Simulation summary

| Compound | Symmetry | System | Method | Result |
|---|---|---|---|---|
| Ti3Zn3N | Fd-3m | Mn substituting for Ti, 1 in 12 | PBEsol | substitution energy 1.32 eV |
| SrCaPdGa | Amm2, No. 38 | (010) face, 10.9 Å film | r²SCAN+SOC | E<sub>vac</sub> − E<sub>F</sub> 2.97 eV |
| Mg<sub>2</sub>CdZnO<sub>4</sub> | I-42m, No. 121 | (100) face, 9.4 Å film | HSE06 | electron affinity (EA) 5.95 eV |
| Au<sub>2</sub>Zn<sub>3</sub> | Fdd2, No. 43 | (100) face, 6.9 Å film | HSE06 | E<sub>vac</sub> − E<sub>F</sub> 4.60 eV |